Computed values

Crystal & Symmetry & Case & Method & Result \\
\hline
Nb0.25Mn0.75Rh & Pm-3m & random alloy & DFT (r2SCAN) & mean nearest-neighbour Nb–Rh distance 2.65 Å; mean nearest-neighbour Mn–Rh distance 2.68 Å \\
Fe$_{0.75}$V$_{0.25}$ & Im$\bar{3}$m, No. 229 & substitutionally disordered alloy & DFT (r2SCAN) & mean separation between nearest-neighbor vanadium atoms 2.56 Å; mean nearest-neighbour V–Fe distance 2.50 Å; mean separation between nearest-neighbor iron atoms 2.49 Å \\
Y0.5In1.5O3 & Ia-3 & random alloy & DFT (r2SCAN) & mean nearest-neighbour Y–O distance 2.26 Å; mean nearest-neighbour In–O distance 2.20 Å \\
W$_{0.143}$Mo$_{0.857}$Se$_{2}$ & R3m, No. 160 & substitutionally disordered alloy & r2SCAN+rVV10 & mean nearest-neighbour Mo–Se distance 2.53 Å; mean nearest-neighbour W–Se distance 2.53 Å \\
ZnSiP$_{0.75}$As$_{1.25}$ & I$\bar{4}$2d, No. 122 & substitutionally disordered alloy & DFT (r2SCAN) & mean nearest-neighbour Zn–As distance 2.44 Å; mean nearest-neighbour Zn–P distance 2.38 Å; mean nearest-neighbour Si–As distance 2.35 Å; mean nearest-neighbour Si–P distance 2.28 Å \\
In$_{0.5}$Al$_{3.5}$C$_{3}$ & R$\bar{3}$m, No. 166 & substitutionally disordered alloy & DFT (r2SCAN) & mean nearest-neighbour Al–C distance 2.08 Å; mean nearest-neighbour In–C distance 2.25 Å \\
Co$_{0.5}$Fe$_{0.5}$Sn$_{2}$ & I4/mcm, No. 140 & substitutionally disordered alloy & DFT (r2SCAN) & mean separation between nearest-neighbor iron atoms 2.50 Å; mean nearest-neighbour Fe–Co distance 2.71 Å; mean nearest-neighbour Fe–Sn distance 2.79 Å; mean separation between nearest-neighbor cobalt atoms 2.80 Å; mean nearest-neighbour Co–Sn distance 2.75 Å \\
Bi2Te0.733Se2.267 & R-3m & random alloy & r2SCAN+rVV10 & mean nearest-neighbour Bi–Te distance 3.12 Å; mean nearest-neighbour Bi–Se distance 2.98 Å \\
Mg$_{1.5}$Ni$_{0.5}$V$_{2}$O$_{7}$ & P2$_{1}$/c, No. 14 & substitutionally disordered alloy & r2SCAN+U & mean nearest-neighbour Ni–O distance 2.06 Å; mean nearest-neighbour Mg–O distance 2.08 Å \\
BaGe$_{0.75}$Si$_{0.25}$O$_{3}$ & P2$_{1}$2$_{1}$2$_{1}$, No. 19 & substitutionally disordered alloy & DFT (r2SCAN) & mean nearest-neighbour Si–O distance 1.64 Å; mean nearest-neighbour Ge–O distance 1.76 Å \\
Zr$_{0.75}$Hf$_{0.25}$Se$_{3}$ & P2$_{1}$/m, No. 11 & substitutionally disordered alloy & r2SCAN+rVV10 & mean nearest-neighbour Hf–Se distance 2.76 Å; mean nearest-neighbour Zr–Se distance 2.78 Å \\
La3Ir0.875Ta0.125O7 & Cmcm & random alloy & DFT (r2SCAN) & mean nearest-neighbour Ir–O distance 1.99 Å; mean nearest-neighbour Ta–O distance 2.00 Å \\
Cr$_{0.062}$Zr$_{0.938}$O$_{2}$ & P2$_{1}$/c, No. 14 & substitutionally disordered alloy & DFT (r2SCAN) & mean nearest-neighbour Zr–O distance 2.16 Å; mean nearest-neighbour Cr–O distance 2.12 Å \\
Y$_{2}$Mo$_{1.75}$Ti$_{0.25}$O$_{7}$ & I4$_{1}$/a, No. 88 & substitutionally disordered alloy & r2SCAN+U & mean nearest-neighbour Mo–O distance 2.03 Å; mean nearest-neighbour Ti–O distance 1.97 Å \\
Zr$_{2}$InN$_{0.75}$C$_{0.25}$ & P6$_{3}$/mmc, No. 194 & substitutionally disordered alloy & DFT (r2SCAN) & mean nearest-neighbour Zr–N distance 2.28 Å; mean nearest-neighbour Zr–C distance 2.29 Å \\
Bi$_{0.625}$Lu$_{0.375}$VO$_{4}$ & I4$_{1}$/amd, No. 141 & substitutionally disordered alloy & DFT (r2SCAN) & mean nearest-neighbour Lu–O distance 2.35 Å; mean nearest-neighbour Bi–O distance 2.43 Å \\